First-principles data

[PBEsol] Ta11MoMn4Ga8C8 (P3m1, #156): density of states within about 0.4 eV of the Fermi energy = 0.477 states/eV per atom, spin polarisation near the Fermi level = -3.82 %, max. atomic spin moment ms = 1.124 μ_B
[PBEsol] titanium sesquisulfide (Ti2S3) (R-3, #148), antimony substituting for sulfur, on 1 of 18 sublattice sites: density of states within about 0.4 eV of the Fermi energy = 0.603 states/eV per atom
[PBEsol] Nb4AlC2 (Cmcm) (remark: doubtful: it relaxed to a cell whose proportions differ from the given one's by over 8%): density of states within about 0.4 eV of the Fermi energy = 0.427 states/eV per atom
[r²SCAN] 4H-NbSe2 (P-6m2), Zr substituting for Nb (site 3 of 3), 1 in 12: density of states within about 0.4 eV of the Fermi energy = 0.697 states/eV per atom
[LDA] Ta2W2Se7Te (Pm), Sc substituting for Ta (next to 5 Se and 1 Te), 1 in 4: density of states within about 0.4 eV of the Fermi energy = 0.495 states/eV per atom
[vdW-DF2] Sn5Ge7 (P3), Bi substituting for Sn (next to 1 Ge and 3 Sn), 1 in 15: density of states within about 0.4 eV of the Fermi energy = 0.209 states/eV per atom
[HSE06] ScGaAl (P-6m2, #187), cadmium substituting for gallium, on 1 of 12 sublattice sites (remark: doubtful): density of states within about 0.4 eV of the Fermi energy = 0.294 states/eV per atom
[r2SCAN+rVV10] B2 RuAl (Pm-3m): density of states within about 0.4 eV of the Fermi energy = 0.728 states/eV per atom
[HISS] AgIn2Ga9 (P4/mmm, #123), neutral gallium-site vacancy (site 2 of 4), 24-atom supercell: density of states within about 0.4 eV of the Fermi energy = 0.335 states/eV per atom
[MS-B86bl] Y2IrAl3 (P63/mmc, #194): density of states within about 0.4 eV of the Fermi energy = 0.519 states/eV per atom
[MS-PBEl] D022 TaAl3 (I4/mmm), Ir substituting for Ta, 1 in 9: density of states within about 0.4 eV of the Fermi energy = 0.234 states/eV per atom
[SOGGA] YLuNi2In4 (Amm2): density of states within about 0.4 eV of the Fermi energy = 0.449 states/eV per atom, excess enthalpy over a mechanical mixture of Cmcm YNiIn2 and Cmcm LuNiIn2 = 0.139 meV per atom
[TPSS] V6RhPt (Pm-3, #200): density of states within about 0.4 eV of the Fermi energy = 1.134 states/eV per atom
[r²SCAN] Mn3CoSi (P213, #198): density of states within about 0.4 eV of the Fermi energy = 0.527 states/eV per atom, spin polarisation near the Fermi level = -10.47 %, max. atomic spin moment ms = 3.692 μ_B
[SG4] Sc4Cu5Ag (Amm2, #38): density of states within about 0.4 eV of the Fermi energy = 0.657 states/eV per atom, excess enthalpy over a mechanical mixture of I4/mmm Sc2Ag3 and I4/mmm Sc2Cu3 = 17.09 meV per atom
[HISS] cubic Laves phase TaCr2, molybdenum substituting for tantalum, 12.5% Mo substitution: density of states within about 0.4 eV of the Fermi energy = 0.586 states/eV per atom
[LDA] CaLaBi6 (P4/mmm), In substituting for Bi (next to 8 Bi and 4 Ca), 1 in 24: density of states within about 0.4 eV of the Fermi energy = 0.583 states/eV per atom
[HSE06] Mg6GaSn (P4/mmm, #123), neutral magnesium-site vacancy (next to 4 Ga and 8 Mg), 32-atom supercell: density of states within about 0.4 eV of the Fermi energy = 0.333 states/eV per atom
[OFR2] Pa3P4 (I-43d, #220), chlorine substituting for phosphorus, on 1 of 16 sublattice sites: density of states within about 0.4 eV of the Fermi energy = 1.456 states/eV per atom
[r²SCAN] Ti4P3 (I-43d): density of states within about 0.4 eV of the Fermi energy = 0.664 states/eV per atom
[r²SCAN] HfZr7N8 (P-6m2): density of states within about 0.4 eV of the Fermi energy = 0.259 states/eV per atom
[LDA] PdAu3Cu3Sn5 (Cm, #8): density of states within about 0.4 eV of the Fermi energy = 0.375 states/eV per atom
[r2SCAN+D3(BJ)] ZrPd5As (P4/mmm, #123), neutral zirconium-site vacancy, 28-atom supercell: density of states within about 0.4 eV of the Fermi energy = 0.290 states/eV per atom
[r²SCAN] Cr4SnSe8 (R-3m, #166), neutral selenium-site vacancy (site 2 of 2), 26-atom supercell (remark: doubtful: the cells may differ in a second way, such as a distortion that only some of them made, so their differences needn't come from the stated change): density of states within about 0.4 eV of the Fermi energy = 0.262 states/eV per atom, spin polarisation near the Fermi level = 78.32 %
[HSE06] Zr2CoGe2 (C2/m, #12): density of states within about 0.4 eV of the Fermi energy = 0.448 states/eV per atom
[HISS] NiZnAl4 (Fddd, #70): density of states within about 0.4 eV of the Fermi energy = 0.239 states/eV per atom
[HISS] Y6BiP2Te3 (P-1, #2): density of states within about 0.4 eV of the Fermi energy = 0.274 states/eV per atom
[PBEsol] Hf2Zr7TiZn10 (I4mm, #107): density of states within about 0.4 eV of the Fermi energy = 0.534 states/eV per atom, shear modulus (VRH average) = 51.82 GPa, VRH-averaged elastic modulus E = 136.0 GPa, excess enthalpy over a mechanical mixture of P4/mmm HfZr4Zn5 and P4/mmm HfTi4Zn5 = 4.854 meV per atom, VRH Poisson's ratio = 0.312, polycrystalline longitudinal sound velocity = 4.849 km/s
[r²SCAN] CoSi4 (P3121, #152), arsenic substituting for silicon (site 2 of 3), on 1 of 24 sublattice sites: density of states within about 0.4 eV of the Fermi energy = 0.200 states/eV per atom
[r²SCAN] BaMgAgGe2 (I-4m2, #119), arsenic substituting for germanium, on 1 of 10 sublattice sites: density of states within about 0.4 eV of the Fermi energy = 0.245 states/eV per atom
[r2SCAN+rVV10] Ca2CoC2N2 (Ibam, #72), aluminum substituting for cobalt, on 1 of 4 sublattice sites: density of states within about 0.4 eV of the Fermi energy = 0.255 states/eV per atom
[HSE06] HfZr3Sb2As2 (P3m1, #156), zinc substituting for arsenic (next to 6 Zr), on 1 of 8 sublattice sites: density of states within about 0.4 eV of the Fermi energy = 0.340 states/eV per atom